{"formula": "PdMnO4", "sg": "C2/m", "case": "at 300 K", "xc": "r2SCAN+U+rVV10", "50% quantile of the κL-weighted phonon frequency distribution for a 100 nm grain size [1/cm]": 163, "90% quantile of the κL-weighted phonon frequency distribution for a 100 nm grain size [1/cm]": 313}
{"formula": "Al4SrSb2O12", "sg": "I4/m", "case": "at 300 K", "xc": "DFT (r2SCAN)", "50% quantile of the κL-weighted phonon frequency distribution for a 100 nm grain size [1/cm]": 115, "90% quantile of the κL-weighted phonon frequency distribution for a 100 nm grain size [1/cm]": 360}